Calculations on rock-salt AgCl (space group Fm-3m) (at 2 GPa) with PET-OMAD-S (machine-learned potential) yield a compression modulus of 64 GPa. Experiment gives AgCl (Fm-3m) at ambient pressure a bulk modulus of 44.1 GPa.
With GGA-PBEsol, we obtain for C3 Mo1 W2 (space group No. 187) an average volume per atom of 10.2 Å³ per atom.
With SCAN, we obtain for hexagonal diamond Si (space group No. 194) (+2% equibiaxial strain in (0001)) an E(ε) − E(0) of 11.94 meV per atom and an average in-plane stress (tensile positive) of 4.706 GPa.
With revTPSS, we obtain for GaAl2BN4 (space group I-42m) a formation energy of -1.00 eV atom⁻¹.